Calculated properties

Q: What does PBEsol+DMFT give for AgNiS₂ (#194) (+2.25% (0001) biaxial strain)?
A: The largest lasting moment of a d shell in the paramagnet is 0.316 μB, the largest instantaneous moment of a d shell is 1.158 μB and the mass enhancement of the quasiparticles is 1.412.

Task: estimate the PBEsol+DMFT result for Hf₅Mn₄Ru (#123).
Answer: largest lasting moment of a d shell in the paramagnet 0.722 μB, largest instantaneous moment of a d shell 2.011 μB and mass enhancement of the quasiparticles 1.544

Q: What does PBEsol+DMFT give for Cs₂NaCoC₆N₆ (#225)?
A: The largest lasting moment of a d shell in the paramagnet is 0.000 μB and the largest instantaneous moment of a d shell is 1.253 μB.

Q: What does PBEsol+DMFT give for V₈Cr (#139)?
A: The largest lasting moment of a d shell in the paramagnet is 0.272 μB, the largest instantaneous moment of a d shell is 1.963 μB and the mass enhancement of the quasiparticles is 1.300.

Q: What does PBEsol+DMFT give for NiAl₂ (#225) (cell parameters taken from PdAl₂)?
A: The largest lasting moment of a d shell in the paramagnet is 0.025 μB, the largest instantaneous moment of a d shell is 0.950 μB and the mass enhancement of the quasiparticles is 1.088.

Q: What does PBEsol+DMFT give for Mn₃CoFe₆Ni₆ (#107) (under uniaxial strain of -1.5% in the [001] direction)?
A: The largest lasting moment of a d shell in the paramagnet is 3.005 μB and the largest instantaneous moment of a d shell is 3.308 μB.

Task: estimate the PBEsol+DMFT result for Mn₂Fe₅Ni₃ (#10).
Answer: largest lasting moment of a d shell in the paramagnet 1.949 μB and largest instantaneous moment of a d shell 2.436 μB

Task: estimate the PBEsol+DMFT result for FeCo₂Ga (#225) (under an applied pressure of 3 GPa).
Answer: largest lasting moment of a d shell in the paramagnet 2.579 μB and largest instantaneous moment of a d shell 2.785 μB

Q: What does PBEsol+DMFT give for Ti2Cl3Br3 (Amm2)?
A: The largest lasting moment of a d shell in the paramagnet is 0.523 μB, the largest instantaneous moment of a d shell is 1.429 μB and the mass enhancement of the quasiparticles is 1.608.

Task: estimate the PBEsol+DMFT result for Ti₂FeIr₂CuGa₂ (#115) (-1% (001) biaxial strain).
Answer: largest lasting moment of a d shell in the paramagnet 0.897 μB, largest instantaneous moment of a d shell 1.879 μB and mass enhancement of the quasiparticles 1.794

Q: What does PBEsol+DMFT give for NaFeO₃ (#148)?
A: The largest lasting moment of a d shell in the paramagnet is 2.813 μB and the largest instantaneous moment of a d shell is 3.086 μB.

Q: What does PBEsol+DMFT give for HfMnPt2 (P4/mmm)?
A: The largest lasting moment of a d shell in the paramagnet is 2.978 μB and the largest instantaneous moment of a d shell is 3.267 μB.

Q: What does PBEsol+DMFT give for Rb2MnF5 (P4/mmm)?
A: The largest lasting moment of a d shell in the paramagnet is 3.915 μB and the largest instantaneous moment of a d shell is 3.966 μB.

Q: What does PBEsol+DMFT give for MnCo₂PtNi₄ (#123)?
A: The largest lasting moment of a d shell in the paramagnet is 3.200 μB and the largest instantaneous moment of a d shell is 3.451 μB.

Q: What does PBEsol+DMFT give for Ca₃Ni₂O₆ (#167)?
A: The largest lasting moment of a d shell in the paramagnet is 1.876 μB and the largest instantaneous moment of a d shell is 1.915 μB.

Task: estimate the PBEsol+DMFT result for CuPtPd₄Au₂ (#139).
Answer: largest lasting moment of a d shell in the paramagnet 0.064 μB, largest instantaneous moment of a d shell 0.689 μB and mass enhancement of the quasiparticles 1.072